Computed values

Task: estimate the WC result for TiTcPdAl [F4̄3m, #216].
Answer: average DOS within approximately ±0.2 eV of the Fermi level 0.111 states/eV per atom

Q: What does hybrid DFT (HSE06) give for Au4Cu4Ge [I4/mmm]?
A: The average DOS within approximately ±0.2 eV of the Fermi level is 0.237 states/eV per atom.

Q: What does DFT (PBEsol) give for Hf₄TiAl₃ [Fmmm, #69]?
A: The average DOS within approximately ±0.2 eV of the Fermi level is 1.050 states/eV per atom.

Task: estimate the r²SCAN+rVV10 result for L11 PtCu [R3̄m, #166] ((101̄0)-plane biaxial strain: +1.6%, cell clamped out of plane).
Answer: average DOS within approximately ±0.2 eV of the Fermi level 0.403 states/eV per atom and average band velocity magnitude at EF 7.822 10⁵ m/s

Task: estimate the WC result for Ti₂BiSb₃ [Fmm2, #42] (biaxial ε∥ = +1%, (001) plane).
Answer: average DOS within approximately ±0.2 eV of the Fermi level 0.366 states/eV per atom

Q: What does vdW-DF-C09 give for TiNb₄C₄ [I4/m, #87] (ε_[110] = -2%, uniaxial)?
A: The average DOS within approximately ±0.2 eV of the Fermi level is 0.466 states/eV per atom.

Task: estimate the DFT (PBEsol) result for RaCr₂Bi₂ [I4/mmm, #139] ((110)-plane biaxial strain: +2%, cell clamped out of plane).
Answer: average DOS within approximately ±0.2 eV of the Fermi level 0.629 states/eV per atom, maximum local spin moment 3.510 μ_B, energy difference ΔE with respect to the unstrained lattice 5.930 meV per atom and mean in-plane stress σ∥ (positive = tensile) 1.712 GPa

Q: What does r²SCAN+rVV10 give for Zr₄As₃O [Cmmm, #65]?
A: The average DOS within approximately ±0.2 eV of the Fermi level is 0.468 states/eV per atom.

Q: What does DFT (r2SCAN) give for Ni₃Fe₃Cu₂ [Cmmm, #65]?
A: The average DOS within approximately ±0.2 eV of the Fermi level is 0.633 states/eV per atom, the spin polarization ratio near the Fermi energy is -57.43 % and the maximum local spin moment is 3.095 μ_B.

Q: What does AM05 give for Mg₄La₂PtLi [Amm2, #38]?
A: The average DOS within approximately ±0.2 eV of the Fermi level is 0.617 states/eV per atom.

Task: estimate the DFT (LDA) result for ZnGeTe [P3m1, #156].
Answer: average DOS within approximately ±0.2 eV of the Fermi level 0.355 states/eV per atom and average band velocity magnitude at EF 8.152 10⁵ m/s

Task: estimate the BEEF-vdW result for SnV4CGe4 [I-4m2].
Answer: average DOS within approximately ±0.2 eV of the Fermi level 0.875 states/eV per atom, spin polarization ratio near the Fermi energy 31.75 % and maximum local spin moment 1.642 μ_B

Task: estimate the DFT (LDA) result for Cr₂GaC MAX phase (biaxial ε∥ = -2%, (0001) plane).
Answer: average DOS within approximately ±0.2 eV of the Fermi level 0.766 states/eV per atom

Q: What does PBEsol+SOC give for Y₂PN₂ [I4/mmm, #139] (cell parameters taken from U₂PN₂)?
A: The average DOS within approximately ±0.2 eV of the Fermi level is 0.965 states/eV per atom.

Q: What does WC give for PtNiCuAl [Pmmm, #47]?
A: The average DOS within approximately ±0.2 eV of the Fermi level is 0.263 states/eV per atom and the average band velocity magnitude at EF is 4.606 10⁵ m/s.

Task: estimate the DFT (PBEsol) result for AgIn₂LaBi₂ [P3̄m1, #164] (cell parameters taken from AgLi₂LaBi₂).
Answer: average DOS within approximately ±0.2 eV of the Fermi level 0.577 states/eV per atom